Simulation summary

CsScCdBr6 in P312 was studied in HSE06, where its formation energy from the elements equals -1.71 eV per atom. Within MACE-MPA-0 (machine-learned potential), Li2NaTa3O9 in P-3m1 is found to have a formation energy from the elements of -2.77 eV per atom. Within HSE06, LiCa3Ru2Ga6 in R3m is found to have a formation energy from the elements of -0.41 eV per atom. Within AM05, Ba2Zn4AlGaIn2 in Amm2 (remark: doubtful: it includes the strain energy of another functional's geometry) is found to have a formation energy from the elements of -0.23 eV per atom. Within GGA-PBEsol, Mg2Zn3Se5 in R3m is found to have a formation energy from the elements of -0.87 eV per atom. Within r²SCAN, TaZr2W2Mo in Amm2 is found to have a formation energy from the elements of 0.10 eV per atom. Within LAK, InAl4P5 in I-4 is found to have a formation energy from the elements of -0.70 eV per atom. Within WC, AgHg2AlS4 in I-42m (remark: doubtful: it includes the strain energy of another functional's geometry) is found to have a formation energy from the elements of -0.54 eV per atom. Within r2SCAN+rVV10, Sc2Br4ICl in Cm is found to have a formation energy from the elements of -2.17 eV per atom. Within r²SCAN, LaPdGa3 in I4mm is found to have a formation energy from the elements of -0.80 eV per atom. Within vdW-DF2, ZrMoSe4 in Pmmn (remark: doubtful: it includes the strain energy of another functional's geometry) is found to have a formation energy from the elements of -0.73 eV per atom. La2Sc4InGa5 in I4/mmm was studied in GGA-PBEsol, where its formation energy from the elements equals -0.59 eV per atom.